Computed values

DFT (r2SCAN) run on Y2FePt3Si4 in C222 finished: a = 5.747 Å, b-axis lattice constant = 5.751 Å, unit-cell edge length c = 9.994 Å